First-principles data

HSE06 on r2SCAN+rVV10 geometries predicts that monoclinic (P21/c) HfO2 with Ce on 6.25% of the cation sites (clamped to the polar phase's (001) plane at +1% biaxial strain, in its own lowest orientation, one quasi-random Hf30Ce2O64 cell) (remark: not checked against measurements) has a theoretical band gap (counting any defect levels) of 4.09 eV.
HSE06 predicts that In_i diffusion in cuprite cuprous oxide (path: the lowest for long-range travel, charge +1) (remark: a rival form or path lies close; not checked against measurements) has a migration volume (positive if pressure raises the barrier) of -9.9 Å³, a slope of the migration barrier with tensile biaxial strain in the (001) plane (minimum over orientations) of -29 meV/%, a slope of the migration barrier with tensile biaxial strain in the (001) plane (maximum over orientations) of 48 meV/%, a slope of the migration barrier with tensile strain under uniaxial stress along [110] (minimum over orientations) of -50 meV/% and a slope of the migration barrier with tensile strain under uniaxial stress along [110] (maximum over orientations) of 30 meV/%.
r2SCAN-D4//ωB97X-D3(BJ) predicts that the gas-phase ion-pair formation e⁻ + RhCp(NH3) → RhCp⁻ + NH3⁺ + e⁻ (remark: not checked against measurements) has a thermochemical threshold energy at 0 K of 10.33 eV.
ωB97M-V//ωB97X-D3(BJ) gives the gas-phase dissociation BMe(NMe2)⁺ → B(NMe2) + CH3⁺ (remark: not checked against measurements) a dissociation energy at 0 K of 7.02 eV.
ωB97M-V without VV10//ωB97X-D3(BJ) gives gaseous allyl (name: allyl radical) (remark: not checked against measurements) a mean static electronic polarizability of 6.31 Å³.
LDA predicts that brookite TiO2 with 2 Al for Ti and 2 F for O in 8 formula units (lowest arrangement found, stress-free) (remark: the same calculation in r2SCAN+rVV10 missed its lab check; these methods wrongly put other TiO2 phases below rutile; the brookite cell's phonons weren't tested) has an energy relative to the rutile phase of -8.9 meV per formula unit.
transition-state theory on HSE06-D3(BJ)//r2SCAN+rVV10 gives the reaction O-H* + Hf(MeCp)2Me(OMe) → O-Hf(MeCp)2Me* + MeOH (Hf(MeCp)2Me(OMe) = methoxo(methyl)bis(methylcyclopentadienyl)hafnium) at a full inhibitor layer of aniline (bound by aniline + OH* → C6H6N* + H2O; 4.2 per nm²) on OH-terminated amorphous HfO2 (6.7 OH nm⁻²) (1.19 nm² cell, gas at 10 Pa) (remark: not checked against measurements; a surface atom is drawn up, over an unknown barrier; from a constrained structure, not a true saddle; one patch of a glass that a learned potential made; the final products' energy is unknown; with estimated vibrations) a log10 of the net rate per site in s⁻¹, ignoring competing reactions (150 °C) of -40.7, a log10 of the net rate per site in s⁻¹, ignoring competing reactions (250 °C) of -33.7 and a log10 of the net rate per site in s⁻¹, ignoring competing reactions (350 °C) of -28.9.
r2SCAN with half a core hole gives a hydroxyl's O at interstitial H (charge +1) in amorphous In-Ga oxide (In:Ga = 3:1) (remark: such values missed their lab check; a learned potential made the glass; some sites aren't minima in HSE06; some sites include a lasting rearrangement of the glass) a centroid of the O K-edge absorption (over 528 to 548 eV, with 1 eV broadening, calibrated to ZnO's measured peak, mean over 16 sites) of 539.98 eV, a centroid of the O K-edge absorption (over 528 to 548 eV, with 1 eV broadening, calibrated to ZnO's measured peak, lowest of 16 sites) of 539.58 eV, a centroid of the O K-edge absorption (over 528 to 548 eV, with 1 eV broadening, calibrated to ZnO's measured peak, highest of 16 sites) of 540.87 eV, a scatter (1σ) of the centroid of the O K-edge absorption (over 16 sites) of 0.39 eV, a centroid of the O K-edge absorption (over 528 to 548 eV, with 1 eV broadening, calibrated to ZnO's measured peak, mean over the 4 sites where it's bonded to 2 In and 1 Ga) of 540.23 eV and a centroid of the O K-edge absorption (over 528 to 548 eV, with 1 eV broadening, calibrated to ZnO's measured peak, mean over the 9 sites where it's bonded to 3 In) of 539.82 eV.
r2SCAN+rVV10 gives the reaction Si-CH3 + H2O → Si-OH + CH4 of one molecule with one Si-CH3 bond in hydrogenated amorphous silicon carbide (SiC:H) with 42% H (modelled as Si40C44H60) (at one 1.88 Å bond picked for a low transition state, with the attacked Si bonded to 2 C and 2 Si, and the leaving C to 3 H and 1 Si at angles of 108°, 109° and 114° to the bond) (remark: this method missed its lab check on reaction energies; the glass is a bond-switching model) a free energy of reaction (each gas at 1 bar, with the by-product removed to the gas, 25 °C) of -1.25 eV, a free energy of reaction (each gas at 1 bar, with the by-product removed to the gas, 400 °C) of -1.21 eV and a free energy of reaction (each gas at 1 bar, with the by-product removed to the gas, 900 °C) of -1.14 eV.
ωB97M-V//ωB97X-D3(BJ) gives the gas-phase ion-pair formation e⁻ + BHF2 → BHF⁺ + F⁻ + e⁻ (remark: not checked against measurements) a thermochemical threshold energy at 0 K of 11.93 eV.
transition-state theory on r2SCAN+rVV10 predicts that the reaction P-O + NH3 → P-NH2 + H-O of one molecule with one P-O bond in borophosphosilicate glass (Si28B6P4O75, B:P:Si = 3:2:14) (at one 1.58 Å bond picked for a low transition state and for a low product, with the attacked P bonded to 4 O, and the leaving O to 1 P and 1 Si at an angle of 122° to the bond) (remark: not checked against measurements; the glass is a bond-switching model; other bonds change too; may be several orders of magnitude too high; includes the molecule's move from another atom, where it may react more easily; no tunnelling or back reaction) has a log10 of the rate constant in s⁻¹ (once the molecule is beside the bond, 25 °C) of -18.8.
r2SCAN on r2SCAN+rVV10 geometries predicts that an F atom (bonded to W; one of 6 alike) of intact adsorbed WF6 on β-Si3N4 (0001) facet functionalized with NH2 at 6.0/nm² and NH at 6.0/nm² (coverage 0.67 per nm²) has a Bader charge of F (ground state) of -0.63 e and a range of the initial-state F 1s shifts over the like atoms (highest less lowest) of 0.25 eV.